Simulation summary

an O vacancy near the interface of amorphous HfO2 on amorphous InGa3Zn2O8, 2.0 Å into the amorphous HfO2 from interface 1, total charge +2, reaction: H in the O vacancy + H on a nearby anion → the vacancy + H2
functional: r2SCAN meta-GGA
remark: one path at one site in one model; not checked against measurements
forward energy barrier: 0.71 eV
activation energy of the reverse reaction: 0.54 eV
reaction energy: 0.17 eV

an In dangling bond (backed by two As and one O) near the interface of HfO2 on In-terminated InAs(001), 0.3 Å into the InAs from interface 1, the upper cation-terminated (001) face of InAs against HfO2, total charge +1, reaction: In-H + H in a bond of the channel → bare In + H2
functional: r2SCAN meta-GGA
remark: one path at one site in one model; the bonds that change differ from those named; not checked against measurements
forward energy barrier: 0.74 eV
activation energy of the reverse reaction: 0.92 eV
reaction energy: -0.18 eV

O vacancy near the amorphous Al₂O₃/amorphous In₃GaZn₂O₈ interface, 5.2 Å into the amorphous Al2O3 from interface 1, total charge +2, reaction: H in the O vacancy + H on a nearby anion → the vacancy + H2
functional: r2SCAN meta-GGA
remark: one path at one site in one model; may include a change elsewhere in the stack; not checked against measurements
forward energy barrier: 2.44 eV
activation energy of the reverse reaction: 1.13 eV
reaction energy: 1.31 eV

a regular Si-O bond near the interface of nitrided SiO2 on 4H-SiC(11-20), 0.7 Å into the amorphous SiO2 from interface 1, total charge 0, reaction: Si-O + H2 → Si-H + H-O
functional: r2SCAN meta-GGA
remark: one path at one site in one model; not checked against measurements
forward energy barrier: 2.46 eV
activation energy of the reverse reaction: 0.56 eV
reaction energy: 1.89 eV